Compound; Symmetry; Case; Theory; Remark; Result; measured
Bi6MoO12; R-3; -; HSE06; -; calculated VBM–CBM gap 2.9 eV; -
Cu2InBSe4; I-4; -; HSE06; -; calculated VBM–CBM gap 1.7 eV; -
STaTe; P21/m; -; r2SCAN; -; "density 7.60 g cm⁻³; energy relative to the most stable decomposition products 48 meV per atom; cohesive energy 5.15 eV/atom; density of states at the Fermi energy 0.41 per eV per atom"; -
Ga3Hf5; P63/mcm; -; r2SCAN; -; "shear modulus G 81 GPa; Young modulus 201 GPa"; -
As2Np; P4/nmm; -; r²SCAN+rVV10; -; "largest atomic magnetic moment 3.09 Bohr magnetons; magnetization 0.00 T; Fermi-level spin polarization magnitude 0.00 %; energy gain of the FM state over the most stable alternative spin configuration -13 meV per magnetic atom"; ordered moment = 1.45 μB (ZrSiS type, for Np)
ordered Mg1.5Cd1.5Rh; R3m; (11-20) facet; r2SCAN; -; surface energy σ 1.0 J/m2; -
CoSb3; Im-3; (100) facet; r2SCAN; on (100), O next to Sb, H to Co; "dissociation barrier of adsorbed H2O (r2SCAN) 0.79 eV; DFT-r2SCAN reaction barrier for H2O dissociation starting from the free molecule and clean surface 0.24 eV; r²SCAN co-adsorption energy of adjacent H2O fragments -0.02 eV; r2SCAN TS energy for H2O dissociation relative to the gas-phase molecule and clean surface 0.243 eV"; -
AuGa5Te8; P-42m; -; r2SCAN; -; r2SCAN electronic dielectric constant 11.20; -
CsCl-type RuSi; -; dilute Ge impurity; r2SCAN; -; "E_sol(Ge) -0.29 eV; enthalpy of solution of Ge at saturation 0.25 eV; ΔV per Ge atom 2.6 Å³"; -
O4Pb2Pt; Pbam; (010) facet; r²SCAN+rVV10; -; surface energy σ 0.7 J/m2; -
MnIr2; Cmcm; -; r2SCAN; -; "shear modulus G 117 GPa; Young modulus 302 GPa"; -
Cd4Cl6O13Te6; P-1; -; HSE06; -; calculated lowest direct bandgap 4.73 eV; -
Ag24CdSn7; Imm2; -; r2SCAN; -; E_form 0.0 eV/atom; -
AgGaSSe; Cc; -; r²SCAN+rVV10; -; E_form -0.6 eV/atom; -
MnPt7; Fm-3m; (111) facet; RPBE; -; "E_ads(H) from RPBE -0.42 eV; RPBE-calculated adsorption energy E_ads for CH3 0.61 eV; RPBE adsorption energy of H relative to that of CH3 -1.04 eV"; -
Ba3O6Y2; I4/mmm; carriers: electrons; HSE06; or more; effective mass m* of electrons along the axis of largest mass from the HSE06 hybrid functional 50 m_0; -
As2MnPd7; I4/mmm; -; r2SCAN; -; "largest atomic magnetic moment 4.30 Bohr magnetons; magnetization 0.34 T; Fermi-level spin polarization magnitude 18 %; energy gain of the FM state over the most stable alternative spin configuration 10 meV per magnetic atom"; -
Lu2Pt; Pnma; -; r2SCAN; -; compression modulus 86 GPa; -
GaSn2Ta5; I4/mcm; (321) facet; r2SCAN; -; surface energy σ 2.0 J/m2; -
Ca7MgO16V8; C2/m; (12-1) facet; r2SCAN; may be polar; surface energy σ 1.0 J/m2; -
Ca2Fe2Ni15; R-3m; (10-11) facet; r2SCAN; on (10−11), next to Ca and Ni; "dissociation barrier of adsorbed H2O (r2SCAN) 0.30 eV; r2SCAN TS energy for H2O dissociation relative to the gas-phase molecule and clean surface -0.564 eV"; -
CdMg2Se3; I-4m2; -; r²SCAN+rVV10; -; compression modulus 52 GPa; -
BiLa2Te; R-3m; -; r²SCAN+rVV10; -; "shear modulus G 30 GPa; Young modulus 77 GPa"; -
IrNiNp; Imma; -; r2SCAN; -; "density 16.29 g cm⁻³; energy relative to the most stable decomposition products -22 meV per atom; cohesive energy 5.96 eV/atom; density of states at the Fermi energy 1.18 per eV per atom"; -